Formula & Symmetry & System & Theory & Volume [Å³ per atom] \\
\hline
rhombohedral Ga3LuO6 & R3 & - & SevenNet-l3i5 (machine-learned potential) & 10.9 \\
orthorhombic ordered Mg0.25Zn0.75O & Amm2 & - & r²SCAN & 11.8 \\
rhombohedral Al2NP & R3m & - & GGA-PBEsol & 15.0 \\
trigonal Co3Cu & P-3m1 & +1.5% biaxial strain in the (11-20) plane & MEAM (force field) & 11.5 \\
orthorhombic TiTaSiGe & Pmmn & - & GGA-PBE & 15.9 \\
trigonal HfW3Mo2N6 & P-3m1 & at 4 GPa & DFT-LDA & 9.9 \\
rhombohedral HgCuSTe & R3m & - & GGA-PBE & 25.7 \\
tetragonal Pb2TiSiO6 & P4/mmm & at 7.5 GPa & GGA-PBE & 11.1 \\